DFT results

Crystal; Symmetry; Functional; Result
Sb₂AsS₂; C2/m, #12; r2SCAN+rVV10 shifted to the HSE06 gap; "static refractive index n(0) 3.79; high-frequency dielectric constant ε_∞ 14.4; 589 nm refractive index 4.36; double refraction at long wavelengths 0.306; optical birefringence at 589 nm 1.150; threshold energy for direct absorption of 1 per micrometer 0.90 eV"
FrGeF₅; Imma, #74; r2SCAN shifted to the HSE06 gap + spin-orbit coupling; "static refractive index n(0) 1.45; high-frequency dielectric constant ε_∞ 2.09; 589 nm refractive index 1.45; double refraction at long wavelengths 0.011; optical birefringence at 589 nm 0.012; V-number 86"
Zr2ICl5; Amm2; r2SCAN+rVV10 shifted to the HSE06 gap; "static refractive index n(0) 2.90; high-frequency dielectric constant ε_∞ 8.39; double refraction at long wavelengths 2.274; optical birefringence at 589 nm 1.395; threshold energy for direct absorption of 1 per micrometer 1.19 eV; computed optical absorption onset relative to E_g 0.23 eV"
MgZnSnF6; P312; r2SCAN shifted to the HSE06 gap; "static refractive index n(0) 1.63; high-frequency dielectric constant ε_∞ 2.64; 589 nm refractive index 1.65; double refraction at long wavelengths 0.002; optical birefringence at 589 nm 0.002; V-number 31"